Simulation summary

Crystal, Symmetry, Method, Result
BaAgSb, #187, r2SCAN+rVV10 shifted to the HSE06 gap, n_∞ 3.38; high-frequency relative permittivity 11.4; n(589 nm) 4.80; Δn (long-wavelength limit) 0.673; birefringence at a wavelength of 589 nm 1.324; energy at which direct absorption first reaches 1 per micrometre 1.43 eV
BaZnGaF7, #14, r2SCAN meta-GGA, C44 33.1 GPa; C55 32.8 GPa; C66 20.0 GPa; C15 10.6 GPa; C25 7.0 GPa; C35 4.4 GPa
Bi3SeCl7, #156, r2SCAN shifted to the HSE06 gap+SOC, n_⊥c (λ = 589 nm) 2.58; refractive index at 589 nm for light polarized along c 2.41
Y2Te2Se, Ibam, r2SCAN+rVV10 shifted to the HSE06 gap, theoretical E_onset − E_g 1.10 eV; energy at which direct absorption first reaches 10 per micrometre 2.63 eV; absorption coefficient at 589 nm from direct transitions 2.7 per μm; ideal PCE at 0.5 μm absorber thickness (direct transitions only) 3.9 %
Ca3Ir2Zn3, #62, r2SCAN meta-GGA, N(E_F) with SOC 0.42 per eV per atom; cohesive energy with SOC 3.36 eV/atom
K2ZnCr4O14·2H2O, P-1, r2SCAN meta-GGA, K/G 2.48; compressional wave velocity 3.85 km s⁻¹; transverse acoustic velocity 1.97 km s⁻¹; average speed of sound 2.21 km s⁻¹; Debye temp. 277 K; amorphous limit of the lattice thermal conductivity 0.77 W/(m K)
EuCu2Si2, #139, r2SCAN meta-GGA, DOS(E_F) 0.59 per eV per atom
CaMg2In9, P4/mmm, r2SCAN meta-GGA, V_zz at the Ca nucleus 0.26 ×10²¹ V/m²; η of the EFG at Ca 0.00; abs(C_Q) for Ca 0.259 MHz; Ca NQR frequency ν_NQR (highest line) 0.055 MHz; V_zz at the Mg nucleus -0.03 ×10²¹ V/m²
SrMnS2, Cmcm, r2SCAN meta-GGA, E_form -1.8 eV/atom
CrMoSiO6, #102, r2SCAN+U, E_form -2.4 eV/atom
C16H13NO, #2, r2SCAN+rVV10, hole mass m_h at 4 degrees from [1−10] 2.1 m₀; hole mass m_h at 22 degrees from [11−1] 9.4 m₀; hole mass m_h at 10 degrees from [101] 23 m₀
CsHgRuBr6, C2, r2SCAN+rVV10, electron effective mass along the b axis 12 m₀; effective mass of electrons at an angle of 2° to [101] 20 m₀